| Formula | Symmetry | Case | Theory | Remark | Relaxation volume of the defect with charge 0 [Å^3] |
|---|---|---|---|---|---|
| α-Al2O3 | R-3c | C on O's site next to a vacancy of O, in the lowest form on its migration path | DFT-r2SCAN | a rival form or path lies close; not checked against measurements | 8.1 |
| zinc blende SiGe | F4̄3m | interstitial tin, alloy with ordered site occupancies, in the most stable geometry found along its diffusion pathway | DFT-r2SCAN | a rival form or path lies close; not checked against measurements | 28.5 |